DFT results

RPBE ΔSCF on r2SCAN+rVV10 geometries predicts that a surface Mo atom (bonded to 10 Mo, and to Mo of the adsorbate; level with the adsorbate-free surface's top heavy atom) beside reacted Mo(NtBu)2(NMe2)2 (split into C10H24MoN3 (on Mo) and C2H6N (on Mo)) on Mo(110) (clean surface) (at a coverage of 0.65/nm²) (remark: its lab check passed, but had no case like this; other products may be lower) has a BE(Mo 3d5/2) relative to the Fermi edge with single-line experimental calibration of 227.71 eV and a Mo 3d5/2 chemical shift referenced to the substrate's own Mo 3d5/2 line of -0.19 eV.